First-principles data

Task: estimate the LDA result for a freestanding sheet of ScSbSe3 (remark: without LO-TO splitting).
Answer: top zone-centre optical mode 283 cm^-1

Task: estimate the SevenNet-l3i5+D3(BJ) (machine-learned potential) result for Ca3GeO5 in P-43m ((001) plane strained biaxially by -0.5%).
Answer: strain energy 0.199 meV atom⁻¹ and mean in-plane stress σ∥ (positive = tensile) -0.453 GPa

Q: What does G0W0+BSE give for SbN9 in R-3?
A: The Eb^exc of the direct-exciton ground state is 1.437 eV, the lowest bright exciton energy is 4.588 eV, the reflectance at 589 nm is 9.865 % and the optical constant n at 589 nm is 1.916.

Q: What does LDA give for CsGa6 in Pm-3m?
A: The average DOS within approximately ±0.2 eV of the Fermi level is 0.406 states/eV per atom.

Task: estimate the r2SCAN result for Y8ON in C2 (+3% (010) biaxial strain, out-of-plane dimension fixed).
Answer: average nearest-neighbour interatomic distance 2.208 Å, shortest bond length from N to its first coordination sphere 2.206 Å and maximum first-shell bond length around nitrogen 2.206 Å

Task: estimate the PBEsol result for BaSrSn2Se4 in P2/m (remark: doubtful).
Answer: harmonic mean of the directional hole effective masses 0.288 m₀

Q: What does DD-r2SCANH give for ordered Mg0.5Cd0.5S in P-4m2?
A: The calculated energy gap is 3.66 eV.

Q: What does WC give for nickeline (NiAs) in P63/mmc (-1.5% biaxial strain in the (10-10) plane)?
A: The calculated energy gap is 0.00 eV.
Measurements on unstrained NiAs (niccolite, P63/mmc) find a band gap of 0 eV (metallic, no gap).

Q: What does PBEsol give for Ca2Rh3Pt in R-3m (at a pressure of 2.5 GPa)?
A: The average DOS within approximately ±0.2 eV of the Fermi level is 0.798 states/eV per atom.

Task: estimate the PBEsol result for BaSiP2O8 in C2/m (-2.4% (001) biaxial strain, out-of-plane dimension fixed).
Answer: electron effective mass m* 0.52 m₀

Task: estimate the LDA result for CoNi4Ag3 in Cmmm.
Answer: average DOS within approximately ±0.2 eV of the Fermi level 1.239 states/eV per atom, spin polarization around the Fermi energy -73.36 % and largest local spin magnetic moment μ_spin 1.789 μB

Q: What does SevenNet-l3i5 (machine-learned potential) give for CrPt3 in I4/mmm?
A: The compression modulus is 233 GPa.

Task: estimate the rSCAN result for K2Ba2SbBi in P4mm (remark: doubtful: it includes the strain energy of another functional's geometry).
Answer: formation enthalpy -0.82 eV atom⁻¹

Task: estimate the r2SCAN+rVV10 result for HfSnS4 in P2/m.
Answer: ρ 5.137 g cm⁻³, average nearest-neighbour interatomic distance 2.546 Å, unit-cell parameter a 5.933 Å, unit-cell parameter b 3.636 Å, c-axis lattice parameter 6.377 Å and cell angle beta (conventional cell) 91.25 degrees

Q: What does PET-MAD-S 1.6 (machine-learned potential) give for Mg2PbSe2Te in Cmc2_1 (remark: doubtful: it relaxed to a cell whose proportions differ from the given one's by over 8%)?
A: The V/N is 31.5 A^3/atom.

Task: estimate the PET-OMat-S (machine-learned potential) result for In3GaAsSb3 in R3m (+1.6% biaxial strain in the (10-10) plane).
Answer: V/N 33.9 A^3/atom